Calculated properties

crystal; space group; case; functional; remark; result
Ga₂O₃ (amorphous); -; Ga atom (bonded to 5 O at 1.89 to 2.16 Å) (the higher in coupling of 2 such), defect-free, quenched sample 6; LAK on r²SCAN geometries; "such values missed their lab check; a learned potential made the glass"; ⁷¹Ga C_Q 20.0 MHz
initially clean Ir(100) after adsorption of 3.4 N atoms per nm²; -; reaction N(g) → N(surface), 1.18 nm² cell; RPBE//r²SCAN+rVV10; "r2SCAN+rVV10 missed its lab check; a rebuilt layer, which a real surface needn't reach"; average reaction energy from zero to this coverage -4.97 eV
vapor-phase ligand metathesis of InHCl₂ with AlH₃ giving InH₂Cl and AlH₂Cl; -; -; r²SCAN-D4//ωB97X-D3(BJ); not checked against measurements; ΔH of reaction at 298 K -58.4 kJ/mol
diffusion of fluorine along the Σ3 (112)[1-10] symmetrical tilt grain boundary in face-centered cubic aluminum; -; -; RPBE; the same calculation in r2SCAN missed its lab check; "sum of migration energy along [1-10] and any defect formation energy 0.23 eV; sum of migration energy along [11-1] and any defect formation energy 0.64 eV; activation energy in the easiest direction minus the bulk value -0.49 eV; effective boundary activation energy with segregation, Qgb + E_seg, minus the bulk activation energy (lowest-Q direction) -0.96 eV"
Mo(C6H6)2 adsorbed on Mo/Si-terminated tetragonal MoSi2(110); -; -; rev-vdW-DF2; this method missed its lab check; "adsorption energy E_ads (negative = bound) -0.92 eV; formation energy with Mo(s), CH₄(g) and H₂(g) as reference states 13.27 eV"
amorphous In-Ga oxide (In:Ga = 1:5); -; "O atom (bonded to 1 In and 2 Ga; 3.52 Å from the defect) at interstitial H (charge -1; as H on metal; nearest metals Ga at 1.5 Å, Ga at 2.6 Å, Ga at 2.7 Å, In at 2.8 Å and Ga at 3.1 Å)"; DFT (r2SCAN); "not checked against measurements; a learned potential made the glass; usually not the lowest form at this charge; includes a lasting rearrangement of the glass; without the cell's charged background, about 0.2 eV higher per unit of positive charge; with the core hole its sign may differ"; "initial-state chemical shift of the O 1s binding energy from its mean in the defect-free film -0.46 eV; O 1s BE shift (initial state only, same atom, defective minus pristine) 0.19 eV"
the reaction HCOOH* → COOH* + H* on Rh(211) precovered with 9.4 CO per nm²; -; 1.07 nm² cell; optB88-vdW//rev-vdW-DF2; "the same calculation in rev-vdW-DF2 missed its lab check on clean surfaces' barriers; the barrier may be too high, as the path starts above the reactants' lowest state"; "intrinsic activation energy of the surface step, from the adsorbed reactant 1.06 eV; transition-state destabilisation relative to the clean surface, both energies referenced to the gas (positive = less stable) 1.08 eV"
metal-ferroelectric-metal stack of (001)-oriented Pca2_1 Hf₀.₅Zr₀.₅O₂ and Si-terminated CoSi₂(001) at zero bias; -; 8 cation planes thick, ordered alloy, fluorite-type CoSi2 strained to fit the film, abrupt single-domain model, polarization counted from cubic fluorite, with 1/2 O removed and 1/2 N added for each outermost cation at its top interface, polarized toward the top interface; PBEsol on r²SCAN+rVV10 geometries; "not checked against measurements; the electrode is strained by up to 5.1%"; normal component of the electric field within the film (negative if directed against the polarisation) 2.4 MV/cm
NbN (niobium(III) nitride); P-6m2, no. 187; Au diffusion via vacancies, on Nb's site, paired with a vacancy of Nb; optB86b-vdW on r²SCAN geometries; the same calculation in r2SCAN missed its lab check; extrinsic diffusion activation energy (fixed vacancy concentration) 2.17 eV
non-crystalline In–Ga–Zn oxide with [In]:[Ga]:[Zn] = 5:1:3; -; "O atom (bonded to 4 In; 3.61 Å from the defect) at an O vacancy holding one H (charge -1; as H on metal; the missing O was bonded to 2 In and 2 Zn; nearest metals In at 1.7 Å, In at 2.0 Å, Zn at 2.3 Å, Zn at 2.9 Å and Ga at 3.6 Å)"; DFT (r2SCAN); "such values missed their lab check; a learned potential made the glass; it may ionize in a larger cell; metals trap two of the electrons, and in HSE06 such forms are almost never as stable as charge +1; the sign means little, as η is near 1"; "C_Q(¹⁷O) 2.20 MHz; ηQ 0.95"
amorphous indium zinc oxide with an atomic In:Zn ratio of 1:5; -; "O atom (bonded to 1 In and 3 Zn; 3.14 Å from the defect) at an O vacancy (charge 0; the missing O was bonded to 1 In and 3 Zn; nearest metals Zn at 1.7 Å, In at 1.8 Å, Zn at 2.1 Å, Zn at 2.2 Å and Zn at 3.2 Å)"; HSE06 on r²SCAN geometries; "such values missed their lab check; a learned potential made the glass; includes a lasting rearrangement of the glass"; C_Q(¹⁷O) 3.50 MHz
bixbyite In2O3; Ia-3; Hf on In's site next to Mg on In's site, charge +1, spin 1/2, on the In site with 6 O at a mean 2.18 Å and the In site with 6 O at a mean 2.19 Å, about C1 symmetry, nucleus: O with 4 In at 2.13 to 2.32 Å, 2.66 Å from the atom with the most spin; r²SCAN on HSE06 geometries; in a test radical the isotropic part was over 25% off the all-electron value; "isotropic hyperfine parameter a for ¹⁷O -23.9 MHz; ¹⁷O dipolar hyperfine coupling T (A∥ = a_iso + 2T) -26.2 MHz"